Crystal & Symmetry & Functional & c$_V$(298 K) [kJ/(kg K)] \\
\hline
AlCrMgO$_4$ & Imma, #74 & r2SCAN+U & 0.711 \\
BaAl2O(BO3)2 & R32 & r2SCAN & 0.576 \\
Rb2NaCoF6 & Immm & r2SCAN+U & 0.607 \\
FeIn2S4 & I-42m & r2SCAN+rVV10 & 0.383 \\
B$_2$BaS$_4$ & P2$_1$/c, #14 & r2SCAN & 0.470 \\
BiInO$_3$ (bismuth indate) & Pnma, #62 & r2SCAN & 0.283 \\
IrSb$_3$ (iridium triantimonide) & Im-3, #204 & r2SCAN & 0.171 \\
perovskite potassium magnesium hydride & - & r2SCAN & 1.05 \\
ClN$_3$Pa$_2$ & C2/m, #12 & r2SCAN+rVV10 & 0.224 \\
CaY2Te2Se2 & P2/m & r2SCAN+rVV10 & 0.267 \\
TlHCO$_2$ (thallous formate) & Pnna, #52 & r2SCAN & 0.313 \\
CdIn2SiAs4 & I-42m & r2SCAN+rVV10 & 0.277 \\
CaNi4O8 & R-3m & r2SCAN+U & 0.562 \\
ClLaSe & Pnma, #62 & r2SCAN+rVV10 & 0.282 \\
C$_3$La$_2$N$_6$ & C2/m, #12 & r2SCAN & 0.463 \\
KRbS & Pnma, #62 & r2SCAN+rVV10 & 0.463 \\
antifluorite sodium monosulfide & Fm-3m, #225 & r2SCAN & 0.900 \\
Dy3CuSnSe7 & P63, no. 173 & r2SCAN & 0.235 \\
MoO$_5$P & Cc, #9 & r2SCAN+U & 0.549 \\
Bi$_2$OSe$_2$ & Cmc2$_1$, #36 & r2SCAN+rVV10 & 0.199 \\
Ba(N$_3$)$_2$ (barium diazide) & P2$_1$/m, #11 & r2SCAN & 0.541 \\
CdC$_2$O$_4$ (cadmium(II) oxalate) & P2$_1$/c, #14 & r2SCAN & 0.533 \\
MgSe$_2$Zn & Pmc2$_1$, #26 & r2SCAN+rVV10 & 0.375 \\
GeRuTe & P21/c & r2SCAN & 0.233 \\
Sr2ScF7 & P21/c & r2SCAN & 0.613 \\
La3NiGaS7 & P63 & r2SCAN & 0.359 \\
AsBaCdF & P4/nmm, #129 & r2SCAN & 0.278 \\
Cs2CoCl4 & Pnma & r2SCAN+U+rVV10 & 0.358 \\
BrIRh$_2$Te$_2$ & Cm, #8 & r2SCAN+rVV10 & 0.215 \\
AgInSe$_4$Si & I-4, #82 & r2SCAN+rVV10 & 0.286 \\
CaO$_3$Sr$_2$ & Fddd, #70 & r2SCAN & 0.501 \\
C$_4$H$_{13}$NO$_6$P$_2$Zn & P-1, #2 & r2SCAN+rVV10 & 0.928 \\